Computed values

We ran GGA-PBEsol on CdZnSe$_2$ [No. 115] (remark: without LO-TO splitting) and found that its highest zone-center phonon is 202 cm⁻¹.
We ran PET-MAD-S 1.6+D3(BJ) (machine-learned potential) on AlBNAs [No. 187] (remark: without LO-TO splitting) and found that its highest zone-center phonon is 959 cm⁻¹.